Simulation summary

When FeCo2Ni (P-6m2, #187) is calculated with SevenNet-l3i5 (machine-learned potential) (remark: without LO-TO splitting), the highest optical phonon frequency at Γ is 322 cm-1.